Computed values

Task: estimate the RPBE ΔSCF on r2SCAN+rVV10 geometries result for a surface Ti atom (bonded to 5 N, and to N of the adsorbate; 0.1 Å below the adsorbate-free surface's top heavy atom) beside intact adsorbed Hf(NMe2)4 on clean TiN(100) (adsorbed at a surface density of 0.86 × 10¹⁴ per cm²) (remark: its lab check passed, but had no case like this).
Answer: Ti 2p3/2 chemical shift referenced to the substrate's own Ti 2p3/2 line -0.11 eV

Q: What does HSE06 on r2SCAN+rVV10 geometries give for an isolated slab with 6 metal-atom layers built from bulk ferroelectric Pca21 ZrO$_2$ in the (001) orientation (bulk polarization along c, both surfaces with 1 HF adsorbed apiece per 27 Å² cell, surface polarity assigned as cleaved) (remark: not checked against measurements)?
A: The E(parent bulk) − E(monoclinic P21/c bulk) is 62.7 meV per cation.

Task: estimate the DFT (r2SCAN) result for a Ga atom (bonded to 4 O; 3.95 Å from the defect) at an O vacancy holding one H (charge +1; as H on metal; the missing O was bonded to 1 Ga and 3 Zn; nearest metals Ga at 1.9 Å, Zn at 2.1 Å, Zn at 2.7 Å, Zn at 3.3 Å and Zn at 3.4 Å) in underdense amorphous InGaZnO$_4$ of density 5.53 g/cm³ (remark: not checked against measurements; a learned potential made the glass; without the cell's charged background, about 0.2 eV higher per unit of positive charge; with the core hole its sign may differ).
Answer: initial-state gallium 1s core-electron binding energy minus its mean value in the film without defects 0.06 eV and initial-state Ga 1s core-level shift (CLS) from the same atom's binding energy in the pristine structure 0.03 eV

Q: What does DFT (r2SCAN) give for polar orthorhombic (Pca21) HfO2 with La on 12.5% of the cation sites and compensating vacancies on 3.12% of the O sites (stress-free, one quasi-random Hf28La4O62 cell, single domain, axis 1 the long one and 3 along the polarization as counted from fluorite) (remark: not checked against measurements)?
A: The piezoelectric strain constant d$_{33}$ is 1.4 pm/V, the piezoelectric strain constant d$_{31}$ is -4.6 pm/V, the piezoelectric strain constant d$_{32}$ is -2.5 pm/V, the piezoelectric strain constant d$_{15}$ is -5.7 pm/V, the piezoelectric strain constant d$_{24}$ is 9.6 pm/V and the piezoelectric strain coefficient d33,f of a laterally clamped film, along c is -0.88 pm/V.